Compound & Symmetry & Case & Method & Remark & Result \\
\hline
gray tin (elemental tin) & - & substitutional B dopant (BSn), 1/32 substitution & r2SCAN & - & density of states within about 0.4 eV of the Fermi level 0.102 states/eV per atom \\
NbMoN2 & Pmm2 & C replacing N (CN) (next to 2 Mo and 4 Nb), doped with 6.25% carbon & PW91 & - & density of states within about 0.4 eV of the Fermi level 0.365 states/eV per atom \\
VSnS4 & P2/m & Al replacing Sn (Al_Sn), 1/4 substitution & PET-OMat-S (machine-learned potential) & not the ground state; doubtful: it includes the strain energy of another functional's geometry & substitution energy -1.47 eV \\
cubic diamond (carbon) & - & (111) surface, film thickness: 8.2 Å, termination: H & PBEsol & - & distance between the film's outermost nuclei other than H 6.627 Å; shortest distance between two atoms other than H 1.530 Å \\
sodium hydride(001) slab & Fm-3m & film 16.8 angstroms in thickness & r2SCAN & - & surface energy 0.26 J/m² \\
CdZnSe2 & P3m1 & (11-20) surface, 10.3 Å film & PBE & - & ionization energy 5.71 eV \\
Al6PAs5 & Pm & - & r2SCAN & - & lattice constant a 6.907 Å; lattice constant b 3.991 Å; lattice constant c 9.770 Å; density 3.498 g/cm³; mean distance to the nearest neighbour 2.428 Å; β of the conventional cell 90.03 ° \\
Zr2IrAuSn2 & R3m & (11-20) surface, 4.5 Å film & LDA & - & electron affinity 3.97 eV \\
MgPbO2 & P4mm & - & LDA & - & computed widest gap near the Fermi level 1.626 eV; computed gap between filled and empty levels 1.626 eV \\
TaNb5N6 & Pmm2 & - & PBE & - & formation energy -1.16 eV per atom \\
Ga2Al3PAs4 & I-4m2 & (100) surface, 4.0 Å film & PBEsol & - & surface energy 0.65 J/m² \\
Mg6CdZnO8 & P2/m & neutral Mg vacancy (site 4 of 4), 32-atom cell & r2SCAN & - & net spin moment of the cell 2.001 μB; largest spin moment on one atom 0.224 μB \\